Simulation summary

crystal, case, theory, remark, result
WO2Cl2 on the (110) surface of tungsten, -, r2SCAN+rVV10//rev-vdW-DF2, "the same calculation in rev-vdW-DF2 missed its lab check on binding energies; a pose with a barely broken bond is lower; some starts fell apart, so it may be short-lived", free energy of adsorption with harmonic vibrational contributions at 200 °C and 10 Pa -3.22 eV; free energy of adsorption with harmonic vibrational contributions at 300 °C and 10 Pa -2.94 eV; free energy of adsorption with harmonic vibrational contributions at 400 °C and 10 Pa -2.66 eV
adsorbate-free Co (0001) facet, "C atom (in C6H6N; bonded to N and 2 C, and to Co of the surface) of the adsorbed product of the step aniline → NHPh* + H* (aniline dissociates at a bond to H), at a coverage of 1.19/nm²", r2SCAN+rVV10, the product may have lower forms, bond length d(C-N) 1.39 Å; internuclear distance of the carbon-carbon bond 1.44 Å; bond length between adsorbate C and surface Co 1.98 Å; height z (z = 0 at the top heavy atom of the adsorbate-free surface) 2.0 Å